First-principles data

formula & symmetry & system & method & remark & substitution energy [eV] \\
\hline
tetragonal PtPd$_9$Bi$_2$ & P4/mmm & Zn on the Pd site (Zn$_\text{Pd}$) (site 2 of 4), 1 out of 18 & PET-OMat-S (machine-learned potential) & - & -0.26 \\
rhombohedral LiScC$_2$O$_6$ & R$\bar{3}$ & B on the C site (B$_\text{C}$), 1 out of 8 & HSE06 & - & -0.08 \\
BaSc2Te4 & Cmcm & Cd substituting for Sc, 1 in 8 & PET-OMAD-S+D3(BJ) (machine-learned potential) & - & 3.00 \\
trigonal Ca$_3$Cu$_2$Zn$_2$Sb$_4$ & P$\bar{3}$m1 & Ga on the Zn site (Ga$_\text{Zn}$), 1 out of 6 & PBEsol & - & 0.55 \\
chalcopyrite AgInTe$_2$ & - & Au on the Ag site (Au$_\text{Ag}$), 1 out of 8 & SOGGA & - & 0.22 \\
tetragonal CaLa$_2$ThN$_4$ & I4/mmm & Ce on the Th site (Ce$_\text{Th}$), 1 out of 4 & r²SCAN+rVV10+SOC & - & 0.58 \\
rhombohedral HgZn$_2$S$_3$ & R3m & Mg on the Zn site (Mg$_\text{Zn}$) (site 1 of 2), 1 out of 8 & optB88-vdW & doubtful: it includes the strain energy of another functional's geometry & -1.37 \\
monoclinic EuPt$_2$Si$_2$ & C2/m & Sb on the Si site (Sb$_\text{Si}$), 1 out of 12 & PBEsol & - & 0.87 \\